Simulation summary

Calculations on trigonal GaGeP in #156 with optPBE-vdW yield a calculated E_g^dir of 0.508 eV.

Calculations on trigonal S3Se3Sn2Zr in #156 (uniaxial strain ε = +0.75% along [11-20]) with HSE06+D3(BJ) yield a cell volume per atom of 23.0 Å3/atom.

With OFR2, we obtain for HfVAl2 in I4/mmm (remark: doubtful: it includes the strain energy of another functional's geometry) a formation enthalpy of -0.28 eV/atom.

With r2SCAN+rVV10, we obtain for Nb4Rh4Bi3Sb in P-43m a magnetic moment of 0.33 μ_B/atom.

Calculations on CaY4Se7 in Cm with PET-OMat-S (machine-learned potential) yield a Hill shear modulus of 26.22 GPa, a VRH Young's modulus of 68.29 GPa, a ν (Hill average) of 0.302, a longitudinal sound speed in the polycrystalline material of 4.322 km s⁻¹, a speed of sound (shear waves, polycrystal) of 2.301 km s⁻¹ and a Debye temperature from elastic constants of 256.7 K.

With PET-MAD-S 1.6 (machine-learned potential), we obtain for MgGa2SnAs4 in I-42m a cell volume per atom of 25.2 Å3/atom.

With HISS+SOC, we obtain for orthorhombic ordered Sn0.125Ge0.625Si0.25 in #35 a cell volume per atom of 23.1 Å3/atom.

Calculations on tetragonal PbTiO3 in P4mm (+1.5% uniaxial strain along [110], other dimensions held) with GGA-PBEsol yield an energy relative to the unstrained structure of 2.257 meV/atom and a uniaxial stress (+ tensile, − compressive) of 3.874 GPa.

Calculations on trigonal LaLuO6Y2 in #156 ((0001) biaxial strain, ε = -1%) with r2SCAN meta-GGA yield a cell volume per atom of 13.9 Å3/atom.

With LAK, we obtain for tetragonal BiGe2Sr in #123 a DOS near E_F (about ±0.2 eV) of 0.588 states/eV per atom.

With LC-ωPBE, we obtain for trigonal AlBP2 in #156 a calculated E_g^dir of 7.211 eV.

With GGA-PBEsol, we obtain for tetragonal Al2NiPt in #119 a bulk modulus B of 186 GPa.

Calculations on tetragonal ordered ScZr0.5Ti0.5Ag4 in #139 with PET-OMat-S (machine-learned potential) yield a lowest optical phonon frequency at Γ (imaginary shown as negative) of 40.16 cm-1.

Calculations on ZnAlSbTe in R3m (+1% uniaxial strain along [1-100]) with r2SCAN meta-GGA yield a cell parameter a of 4.378 Å, a c-axis length of 21.24 Å, a ρ of 4.861 g cm⁻³, a mean nearest-neighbour (NN) spacing of 2.640 Å, a shortest Sb–X distance (X in the first shell) of 2.616 Å and a maximum first-shell bond length around antimony of 2.666 Å.

Experimentally, FeSi2 (β-lebeauite, Cmce) has a formation enthalpy of -19.4 kcal/mol (298 K). Calculations on orthorhombic FeSi2 (iron disilicide) in #69 with HSE06 hybrid DFT yield a formation enthalpy of -0.03 eV/atom.

With rVV10, we obtain for In2Ga2Se3Te in R3m a lowest optical phonon frequency at Γ (imaginary shown as negative) of 19.09 cm-1.